We ran r2SCAN on Mg-Ta co-doped m-Hf0.5Zr0.5O2 (P21/c), 6.25 cat% Mg and 12.5 cat% Ta (0 GPa, Hf13Zr13Ta4Mg2O64 quasirandom supercell, single configuration) (remark: not checked against measurements) and found that its energy relative to the polar Pca21 phase is -67.0 meV per formula unit.

When (Mg,Mo)-codoped HfO2 in the non-polar Pbcn phase, with Mg on 6.25% and Mo on 6.25% of cation sites (0 GPa, Hf28Mg2Mo2O64 quasirandom supercell, single configuration) is calculated with HSE06 on r2SCAN+rVV10 geometries (remark: not checked against measurements), the energy relative to the polar Pca21 phase is -28.7 meV per formula unit.

We ran LDA on antipolar orthorhombic (Pbca) ZrO2 with Tm on 12.5% of the cation sites and compensating vacancies on 3.12% of the O sites (stress-free, one quasi-random Zr28Tm4O62 cell) (remark: not checked against measurements) and found that its energy relative to the polar Pca21 phase is -9.2 meV per formula unit.

When antipolar Pbca ZrO2 co-doped with 12.5% Y and 6.25% Ge on the cation sublattice and charge-compensated by 3.12% vacancies on the O sublattice (0 GPa, Zr26Y4Ge2O62 quasirandom supercell, single configuration) is calculated with LDA (remark: not checked against measurements; the polar phase is strongly distorted), the energy relative to the polar Pca21 phase is 2.5 meV per formula unit.

When Sr,Mo co-doped antipolar orthorhombic Pbca ZrO2 with 3.12% Sr and 3.12% Mo on the cation sites (0 GPa, Zr30SrMoO64 quasirandom supercell, single configuration) is calculated with HSE06 on r2SCAN+rVV10 geometries (remark: not checked against measurements), the energy relative to the polar Pca21 phase is -6.2 meV per formula unit.

We ran r2SCAN on La,Mo co-doped antipolar orthorhombic Pbca Hf0.5Zr0.5O2 with 12.5% La and 6.25% Mo on the cation sites (0 GPa, Hf13Zr13La4Mo2O64 quasirandom supercell, single configuration) (remark: not checked against measurements) and found that its energy relative to the polar Pca21 phase is 11.1 meV per formula unit.

We ran HSE06 on r2SCAN+rVV10 geometries on antipolar orthorhombic (Pbca) HfO2 with Y on 6.25% of the cation sites and H on 3.12% of the anion sites (stress-free, one quasi-random Hf30Y2O62H2 cell) (remark: not checked against measurements) and found that its energy relative to the polar Pca21 phase is -9.7 meV per formula unit.

We ran PBEsol on antipolar o-HfO2 (Pbca) with 6.25% Pr cation substitution compensated by 1.56% vacancies on the O sublattice (0 GPa, Hf30Pr2O63 quasirandom supercell, single configuration) (remark: not checked against measurements) and found that its energy relative to the polar Pca21 phase is -9.5 meV per formula unit.

When non-polar orthorhombic (Pbcn) HfO2 with Gd on 12.5% of the cation sites and F on 6.25% of the anion sites (stress-free, one quasi-random Hf28Gd4O60F4 cell) is calculated with PBEsol (remark: not checked against measurements), the energy relative to the polar Pca21 phase is 61.0 meV per formula unit.

We ran r2SCAN+rVV10 on Hf0.75Zr0.25O2:Sc (6.25 cat%) in the monoclinic P21/c phase with compensating V_O on 1.56% of sites (0 GPa, Hf23Zr7Sc2O63 quasirandom supercell, single configuration) (remark: not checked against measurements) and found that its energy relative to the polar Pca21 phase is -41.9 meV per formula unit.

We ran r2SCAN on monoclinic (P21/c) ZrO2 with Se on 3.12% of the anion sites (stress-free, Zr32O62Se2 cell) (remark: not checked against measurements) and found that its energy relative to the polar Pca21 phase is -59.3 meV per formula unit.

We ran PBEsol on Mg,Nb co-doped antipolar orthorhombic Pbca ZrO2 with 3.12% Mg and 6.25% Nb on the cation sites (0 GPa, Zr29Nb2MgO64 quasirandom supercell, single configuration) (remark: not checked against measurements) and found that its energy relative to the polar Pca21 phase is -10.5 meV per formula unit.